Calculated properties

Formula; Space group; Functional; Theoretical minimum direct G0W0 band gap without excitonic effects [eV]
BSe2; P21/c; derived from G0W0@r²SCAN; 3.29